DFT results

When 1T-ZrSe2 (monolayer, free-standing), defect: V_Zr is calculated with r2SCAN+rVV10 (remark: one charge is never the lowest in HSE06 (negative U); such values missed their lab check), the charge-state transition level (0/−1) referenced to the VBM is 0.85 eV, the charge-state transition level (0/−1) under the CBM is -0.01 eV, the charge-state transition energy E(0/-1) on the absolute vacuum scale is -5.14 eV, the charge-state transition level (−1/−2) referenced to the VBM is 0.55 eV, the charge-state transition level (−1/−2) under the CBM is 0.29 eV and the charge-state transition energy E(-1/-2) on the absolute vacuum scale is -5.44 eV.